Crystal	Space group	System	Method	Remark	Result
Ba2PtPdGa6 (11-20) surface	R-3m	9.8 Å film	MACE-MPA-0 (machine-learned potential)	doubtful: the cell's symmetry or starting geometry may have kept it from a lower structure	surface energy σ 0.62 J m-2
Fe3GaSn2	P6/mmm	neutral antisite Ga on the Sn sublattice, 36-atom cell	PBEsol	doubtful	total spin magnetic moment of the cell 0.002 μB; largest local magnetic moment (spin contribution) 1.972 μB
Zr3Se2Te4	P-3m1	Bi incorporated on the Se sublattice, 1 in 8	rVV10	-	DOS within ~0.4 eV of EF 0.342 states/eV per atom
fluorite-type PtAl2	Fm-3m	Mg incorporated on the Al sublattice, 1 in 16	r2SCAN	-	lattice constant a 5.922 Å; doped-site bond distance d_avg, averaged over the 4 nearest neighbours 2.632 Å; lattice volume change on a per-atom basis 0.911 %
Rb2Na2Pb4Sb3As	Cm	-	PBEsol	-	calculated bandgap 0.20 eV
Sc4RhPd3 (110) surface	P4/mmm	6.8 Å film	r2SCAN+SOC	-	vacuum work function 3.76 eV
BaCu2Al3	P6/mmm	neutral Al interstitial, 36-atom cell	r2SCAN+rVV10	doubtful: a label or description may not fit the structure that was computed	DOS within ~0.4 eV of EF 0.313 states/eV per atom
Mo3Ru2Ni (11-20) surface	P-6m2	4.1 Å film	MACE-MPA-0 (machine-learned potential)	-	surface energy σ 2.53 J m-2
CaGa4O7	C2/c	Pb substituting for Ga (site 2 of 2), 1 in 8	PBEsol+D3	doubtful: it includes the strain energy of another functional's geometry	substitution energy E_sub 3.59 eV
IrRh3 (110) surface	Pmmm	4.4 Å film	LDA	-	vacuum work function 5.55 eV
W2TiMoTe8	P1	neutral W vacancy, 24-atom cell, from the pure elements	LDA	doubtful: it includes the strain energy of another functional's geometry	energy of formation 2.29 eV
fergusonite LaNbO4	C2/c	Ta substituting for La, 1 in 4	r2SCAN	-	lattice constant a 7.357 Å; cell length b 11.16 Å; lattice parameter c 5.214 Å; doped-site bond distance d_avg, averaged over the 8 nearest neighbours 2.134 Å; lattice volume change on a per-atom basis -9.261 %